ZnSnAs$_2$ (zinc tin arsenide) [P$\bar{4}$m2, #115], Bi substituting for Zn, substitution level 1/8 | PBE | calculated energy separation between the highest filled and lowest empty states 0.000 eV
Al$_2$Ga$_4$As$_5$Sb [Pm, #6] | PBEsol | calculated energy separation between the highest filled and lowest empty states 0.140 eV
ordered Ge$_{0.8125}$Si$_{0.1875}$ [Cm, #8], neutral missing Si atom (site 3 of 3), 32-atom supercell | r2SCAN | calculated energy separation between the highest filled and lowest empty states 0.000 eV
GeSi5N8 [Pm], neutral N vacancy (site 5 of 8), 28-atom cell | RPBE+D3 | calculated energy separation between the highest filled and lowest empty states 0.000 eV
ordered W$_{0.5}$Mo$_{0.5}$Se$_2$ [P$\bar{1}$, #2], Bi substituting for Mo, substitution level 1/4 | HSE06 (remark: doubtful: the step to a band edge, which was taken from another method's bands, may not hold here) | calculated energy separation between the highest filled and lowest empty states 0.000 eV
ordered In$_{0.5}$Al$_{0.5}$N [P3m1, #156], S substituting for N (next to 4 In), doped with 25% sulfur | PBEsol | calculated energy separation between the highest filled and lowest empty states 0.000 eV
SnHfS$_2$Se$_2$ [P3m1, #156], Sb substituting for Se (next to 3 Hf), doped with 12.5% antimony | PBEsol | calculated energy separation between the highest filled and lowest empty states 0.000 eV
ScGe$_2$SbTe$_5$ [P3m1, #156], neutral missing Te atom (next to 6 Ge), 36-atom supercell | LDA | calculated energy separation between the highest filled and lowest empty states 0.330 eV